Calculated properties

Q: What does DFT-PBEsol give for orthorhombic Ta5VN10 (Amm2, orthorhombic) (remark: doubtful: the gap is so narrow that the bands may be inverted)?
A: The directionally averaged hole effective mass (harmonic mean) is 0.493 m_e.

Q: What does r2SCAN+rVV10 give for a sheet of Mg2BrI3 (Pm) (2 layers)?
A: The directionally averaged hole effective mass (harmonic mean) is 0.526 m_e.

Task: estimate the HSE06+D3(BJ) result for monoclinic YSc2H3I6 (Cm, monoclinic).
Answer: directionally averaged hole effective mass (harmonic mean) 1.117 m_e, shear modulus (VRH average) 22.02 GPa, Hill Young's modulus EH 54.45 GPa, ScHI2–YHI2 mixing energy (R3m endmembers as reference) 8.033 meV/atom and Poisson's ratio (Voigt–Reuss–Hill average) 0.236

Task: estimate the DFT-r2SCAN result for rhombohedral SiP (R3m, rhombohedral).
Answer: directionally averaged hole effective mass (harmonic mean) 0.485 m_e

Task: estimate the DFT-PBEsol result for trigonal SnGeSiO6 (P312, trigonal) (remark: doubtful).
Answer: directionally averaged hole effective mass (harmonic mean) 2.981 m_e

Q: What does EV93 give for K4Zn2PbSn (Amm2)?
A: The directionally averaged hole effective mass (harmonic mean) is 0.854 m_e.

Task: estimate the DFT-PBEsol result for orthorhombic CaO3 (Aea2, orthorhombic).
Answer: directionally averaged hole effective mass (harmonic mean) 1.943 m_e, shear modulus (VRH average) 26.70 GPa, Hill Young's modulus EH 71.91 GPa, Poisson's ratio (Voigt–Reuss–Hill average) 0.347 and vL (polycrystal) 6.101 km s⁻¹

Task: estimate the TASK result for CaZrSiGeO7 (P1) (remark: doubtful).
Answer: directionally averaged hole effective mass (harmonic mean) 3.337 m_e

Q: What does HISS give for a two-dimensional (2D) nanosheet of orthorhombic CoTeMoO6 (P21212, orthorhombic) (2-layer slab) (remark: not the ground state)?
A: The directionally averaged hole effective mass (harmonic mean) is 4.403 m_e and the max. atomic spin moment ms is 2.725 μB.

Q: What does HLE17 give for cubic MgCd3Se4 (P-43m, cubic)?
A: The directionally averaged hole effective mass (harmonic mean) is 0.437 m_e.

Task: estimate the GLLB-SC result for monoclinic SrPb2Te3 (C2/m, monoclinic) (remark: doubtful).
Answer: directionally averaged hole effective mass (harmonic mean) 0.227 m_e

Task: estimate the DFT-PBEsol result for monoclinic Mg2GeSi2O8 (C2/m, monoclinic) (remark: doubtful).
Answer: directionally averaged hole effective mass (harmonic mean) 5.902 m_e

Q: What does r2SCAN+rVV10 give for triclinic AuCoF6 (P-1, triclinic)?
A: The directionally averaged hole effective mass (harmonic mean) is 2.833 m_e and the max. atomic spin moment ms is 3.031 μB.

Task: estimate the HLE17 result for tetragonal CaB2C2 (I4/mcm, tetragonal).
Answer: directionally averaged hole effective mass (harmonic mean) 0.555 m_e

Q: What does DFT (LDA) give for a two-dimensional (2D) nanosheet of trigonal SbTeBr (P3m1, trigonal) (2-layer slab)?
A: The directionally averaged hole effective mass (harmonic mean) is 0.928 m_e.

Q: What does DFT-r2SCAN give for CdZn3Se3Te (P3m1)?
A: The directionally averaged hole effective mass (harmonic mean) is 0.279 m_e.